a Ge dangling bond (backed by three Ge) near the interface of HfO2 on Ge(001), 0.7 Å into the Ge from interface 2, the lower (001) face of Ge against HfO2, total charge 0, reaction: Ge-H + H′2 → Ge-H′ + HH′; r²SCAN+rVV10 (remark: one path at one site in one model; an end point may not be fully relaxed; the path dips below its start; not checked against measurements); energy of the initial state relative to the neutral passivated site alone and H2 in the gas: -0.08 eV
an O dangling bond (backed by two Hf) near the interface of amorphous HfO2 on monolayer MoS2, 1.5 Å into the amorphous HfO2 from interface 2, total charge 0, reaction: O-H + H′2 → O-H′ + HH′; HSE06+D3(BJ) (remark: one path at one site in one model; may include a change elsewhere in the stack; not checked against measurements); energy of the initial state relative to the neutral passivated site alone and H2 in the gas: 0.01 eV; energy of the transition state relative to the neutral passivated site alone and H2 in the gas: 1.93 eV; energy of the final state relative to the neutral passivated site alone and H2 in the gas: 0.29 eV
As dangling bond with mixed Al/Ga/In back bonds (one of each) near the As-terminated In₀.₅Ga₀.₅As(001)/Al₂O₃ interface, 1.1 Å into the In0.5Ga0.5As from interface 1, the upper As-terminated (001) face of In0.5Ga0.5As against Al2O3, total charge 0, reaction: As-H + H′2 → As-H′ + HH′; DFT-r2SCAN (remark: one path at one site in one model; an end point may not be fully relaxed; not checked against measurements); energy of the initial state relative to the neutral passivated site alone and H2 in the gas: 0.52 eV
SiO$_2$/Si(001) interface, Si dangling bond (backed by three Si, a centre of the Pb family) near the interface, 0.9 Å into the Si from interface 1, total charge 0, reaction: Si-H + H′2 → Si-H′ + HH′; HISS (remark: one path at one site in one model; the same calculation in HSE06 missed its lab check); energy of the initial state relative to the neutral passivated site alone and H2 in the gas: 0.13 eV; energy of the transition state relative to the neutral passivated site alone and H2 in the gas: 2.98 eV; energy of the final state relative to the neutral passivated site alone and H2 in the gas: 0.25 eV
(Ge)(O)(Si)Si dangling-bond center, with the DB on the central Si, near the SiO$_2$/Si$_{0.5}$Ge$_{0.5}$(001) interface (Si$_{0.5}$Ge$_{0.5}$ coherently strained to Si), 0.7 Å into the Si0.5Ge0.5 from interface 2, total charge 0, reaction: Si-H + H′2 → Si-H′ + HH′; RPBE (remark: one path at one site in one model; the reactants have a lower arrangement; the same calculation in HSE06 missed its lab check); energy of the initial state relative to the neutral passivated site alone and H2 in the gas: 1.02 eV
O dangling bond (backed by one Si) near the interface of amorphous SiO$_2$ on monolayer MoS$_2$, 1.1 Å into the amorphous SiO2 from interface 2, total charge 0, reaction: O-H + H′2 → O-H′ + HH′; r²SCAN+rVV10 (remark: one path at one site in one model; the same calculation in HSE06 missed its lab check); energy of the initial state relative to the neutral passivated site alone and H2 in the gas: -0.11 eV; energy of the transition state relative to the neutral passivated site alone and H2 in the gas: 2.84 eV; energy of the final state relative to the neutral passivated site alone and H2 in the gas: -0.11 eV
threefold-coordinated Si atom with one dangling bond and three C neighbours, near the interface between SiO$_2$ and 4H-SiC(11$\bar{2}$0), 0.8 Å into the 4H-SiC from interface 1, total charge 0, reaction: Si-H + H′2 → Si-H′ + HH′; DFT-HSE06 (remark: one path at one site in one model; an end point may not be fully relaxed; this method missed its lab check); energy of the initial state relative to the neutral passivated site alone and H2 in the gas: 0.10 eV; energy of the transition state relative to the neutral passivated site alone and H2 in the gas: 2.71 eV